Simulation summary

Within r²SCAN+rVV10, Y4O5 [No. 61] is found to have a net magnetization of 0.00 μB/atom.

Within r²SCAN+U+rVV10, Ba4CaScRuMoO12 [No. 59] is found to have a net magnetization of 0.00 μB/atom.

Li2Ru2Ge2B [No. 139] was studied in DFT (r2SCAN), where its net magnetization equals 0.00 μB/atom.

Within r²SCAN+U, Ti2GeTc3O12 [No. 109] is found to have a net magnetization of 0.00 μB/atom.

Within DFT (r2SCAN), MoCo2Pt [No. 119] is found to have a net magnetization of 0.69 μB/atom.

GaMo3N5 [No. 8] was studied in DFT (r2SCAN) (remark: the magnetic order is undecided), where its net magnetization equals 0.06 μB/atom.

Within DFT (r2SCAN), YIn3O6 [P31m] is found to have a net magnetization of 0.00 μB/atom.

NaCa6Ni3O12 [C2] was studied in r²SCAN+U, where its net magnetization equals 0.05 μB/atom.

Within r²SCAN+rVV10, RhVS4 [No. 1] is found to have a net magnetization of 0.00 μB/atom.

Sc2Mn3Ge [No. 40] was studied in DFT (r2SCAN), where its net magnetization equals 0.00 μB/atom.

Within r²SCAN+rVV10, BiGaZrO5 [No. 14] is found to have a net magnetization of 0.00 μB/atom.

Sc3MgPtP5 [No. 166] was studied in r²SCAN+rVV10, where its net magnetization equals 0.00 μB/atom.

Cu2RuO3 [No. 11] was studied in DFT (r2SCAN) (remark: the magnetic order is undecided), where its net magnetization equals 0.17 μB/atom.

Within DFT (PBEsol), Mn2C [No. 58] is found to have a net magnetization of 0.00 μB/atom.

Co4Zn [No. 166] was studied in DFT (r2SCAN) (remark: the magnetic order is undecided), where its net magnetization equals 0.00 μB/atom.

Pb2InGaTe5 [No. 36] was studied in r²SCAN+rVV10, where its net magnetization equals 0.00 μB/atom.

Within DFT (r2SCAN), Mn2Ga [No. 194] is found to have a net magnetization of 0.00 μB/atom. Experimentally, Mn2Ga (D022, I4/mmm) has a saturation moment per atom of 0.47 μB.

Within DFT (r2SCAN), corundum-type In2O3 [R-3c] is found to have a net magnetization of 0.00 μB/atom.

FeRhO2(SO4) [No. 1] was studied in r²SCAN+U+rVV10, where its net magnetization equals 0.00 μB/atom.

Within DFT (r2SCAN), filled skutterudite CaFe4As12 is found to have a net magnetization of 0.11 μB/atom.

Within DFT (r2SCAN), Nb3V2Ge [No. 15] is found to have a net magnetization of 0.00 μB/atom.

NiZrSnO6 [No. 182] was studied in r²SCAN+U+rVV10, where its net magnetization equals 0.00 μB/atom.

Na3MgTaO5 [No. 2] was studied in r²SCAN+rVV10, where its net magnetization equals 0.00 μB/atom.

Within r²SCAN+rVV10, Bi2MoO5 [Cmmm] is found to have a net magnetization of 0.00 μB/atom.